Simulation summary

| formula | symmetry | case | theory | remark | result | measured |
|---|---|---|---|---|---|---|
| chalcopyrite silver indium selenide | - | - | HSEsol | - | theoretical energy band gap 0.85 eV | band gap = 1.24 eV (chalcopyrite) |
| SbONCl8 | P1 | - | r²SCAN+D4 | - | theoretical smallest valence-to-conduction band separation at the same k-point 2.05 eV | - |
| Ba2 In1 Li1 | Fm-3m | - | the RPA on formation and cohesion (on PBEsol's orbitals) | from fcc In | E_f (RPA) -0.24 eV atom⁻¹ | - |
| F3 I1 Sn2 | Cmcm | - | r²SCAN+rVV10 | - | magnetic moment 0.00 μB per atom | - |
| In1 Pb2 Se4 Tl1 | Cmcm | - | r²SCAN+rVV10 | - | theoretical smallest valence-to-conduction band separation at the same k-point 0.85 eV | - |
| Co8 Pt1 | P-31m | - | r2SCAN | - | ΔHf 0.00 eV atom⁻¹ | - |
| Co2SiO4 (cobalt orthosilicate) | I-42d | double counting: following, kelvin: 600 | PBEsol+DMFT at 600 K, paramagnetic | - | paramagnetic DFT+DMFT gap 4.2 eV; largest long-lived local moment along one axis in paramagnetic DMFT 2.9 μB; maximum root-mean-square z component of the instantaneous local moment in DMFT 2.90 μB | - |
| EuTaO4 | P2/c | - | r2SCAN | - | bulk modulus 152 GPa | - |